Computed values

Cs2GeAs2 (space group Ibam)
functional: vdW-DF-cx
magnetic moment: 0.00 Bohr magnetons per atom

Tb2PdO4 (space group Cmce)
functional: DFT-r2SCAN
formation energy from the elements: -2.94 eV/atom

CaLaNi (space group Cmcm)
functional: DFT-r2SCAN
formation energy from the elements: -0.17 eV/atom

BaGa2SiSe6(010) slab (space group P1)
functional: DFT-r2SCAN
surface formation energy: 0.35 J/m^2

Ni2GeO4 (space group Fd-3m)
functional: r2SCAN+U+rVV10
G-modulus: 92 GPa
elastic modulus (E): 240 GPa

Ag2MgGeSe4 (space group I-4)
functional: strained cells' levels (r2SCAN, without spin-orbit coupling)
CBM deformation potential E_def: 4.1 eV

YInO3 (space group R-3)
functional: Boltzmann equation in the hybrid HSE06
κ_C/(κ_P + κ_C) at 300 K (phonon BTE, HSE06): 3.31 %
anisotropy factor κ_lat(max)/κ_lat(min) at T = 300 K from the BTE with the HSE06 hybrid functional: 1.07
HSE06 lattice thermal conductivity along the least conductive direction at 300 K: 10.3 W m-1 K-1
average phonon linewidth-to-frequency ratio at 300 K from the Boltzmann transport equation with HSE06: 2.13 %
direction-averaged lattice thermal conductivity κ_lat at 300 K from the HSE06 phonon BTE: 10.82 W m-1 K-1

Mn4RuGa5 (space group P4/mmm)
functional: DFT-r2SCAN
G-modulus: 48 GPa
elastic modulus (E): 124 GPa

Fe2(SO4)3 (space group P21/c)
functional: r2SCAN+U
r2SCAN+U BTE phonon MFP at 50% thermal conductivity accumulation at 300 K: 21.2 nm
r2SCAN+U BTE 4ph share of heat-carrying phonon scattering at T = 300 K: 27.2 %

InSn2Br5(301) slab (space group I4/mcm)
functional: r2SCAN+rVV10
surface formation energy: 0.25 J/m^2

AgIn2AsTe2 (space group Cc)
functional: HSE06+D3
magnetic moment: 0.00 Bohr magnetons per atom

Li2MgGeS4 (space group I-4)
functional: DFT-HSE06
lattice thermal conductivity along the a axis at 300 K from the Boltzmann transport equation with HSE06: 9.91 W m-1 K-1
κ_lat along the b axis at 300 K from the phonon Boltzmann equation in HSE06: 9.91 W m-1 K-1
BTE-predicted c-direction phonon thermal conductivity κ_ph at 300 K in HSE06: 12.34 W m-1 K-1
mean free path above which phonons carry half of the heat at 300 K (Boltzmann transport, HSE06): 79.7 nm
HSE06-BTE average κ_lat at 300 K with no isotope scattering: 11.03 W m-1 K-1
Γ_4ph/Γ_total of heat-carrying modes (300 K, BTE, HSE06): 11.0 %

InIr2O6 (space group P21/m)
functional: time-dependent r2SCAN
main EELS peak energy (TDDFT): 29.8 eV

RaSiO3 (space group R-3m)
functional: DFT-r2SCAN
formation energy from the elements: -2.86 eV/atom

K3GaS3 (space group P21/c)
functional: DFT-r2SCAN
formation energy from the elements: -1.32 eV/atom

double perovskite Ba2ScNbO6
functional: DD-r2SCANH with spin-orbit coupling
calculated band-gap energy: 4.94 eV